## InGaZnO4 in the amorphous phase, O atom (bonded to 1 In, 2 Ga and 1 Zn; 3.65 Å from the defect) at an O vacancy holding two H (charge +2; as one H on metal and a hydroxyl; the missing O was bonded to 1 Ga and 3 Zn; nearest metals Zn at 1.8 Å, Zn at 1.9 Å, Zn at 2.7 Å, Ga at 3.1 Å and In at 3.4 Å)
r²SCAN results
remark: such values missed their lab check; a learned potential made the glass
quadrupole coupling C_Q of ¹⁷O: 3.11 MHz
field-gradient asymmetry η: 0.29